DFT results

According to r²SCAN, Nb6PbSn [Pm-3] (remark: the magnetic order is undecided) has a magnetic moment of 0.10 μB/atom.
According to HSE06, CsAl2OF5 [I-4m2] has a magnetic moment of 0.00 μB/atom.
According to r²SCAN, YIn2 [Cmmm] has a magnetic moment of 0.00 μB/atom.
At the HSE06 level, BaBi$_{2}$MgO$_{6}$ [R3] shows a magnetic moment of 0.00 μB/atom.
At the r²SCAN level, NaAcS2 [P63/mmc] shows a magnetic moment of 0.00 μB/atom.
According to r2SCAN+rVV10, yttrium monochloride (YCl) [R$\bar{3}$m] (remark: the magnetic order is undecided) has a magnetic moment of 0.43 μB/atom.
According to r²SCAN, Sc$_{2}$TiB$_{4}$H$_{2}$ [R$\bar{3}$m] has a magnetic moment of 0.00 μB/atom.
According to r²SCAN, rhombohedral pyrochlore La$_{3}$Zn$_{2}$Sb$_{3}$O$_{14}$ has a magnetic moment of 0.00 μB/atom.
At the r2SCAN+rVV10 level, Rb$_{2}$BiInBr$_{6}$ [P$\bar{1}$] shows a magnetic moment of 0.00 μB/atom.
According to r²SCAN, BaZn$_{2}$ [Imma] has a magnetic moment of 0.00 μB/atom.
At the r2SCAN+U level, wolframite-type nickel molybdate shows a magnetic moment of 0.00 μB/atom.
At the r²SCAN level, NaZrTe$_{2}$ [R$\bar{3}$m] shows a magnetic moment of 0.08 μB/atom.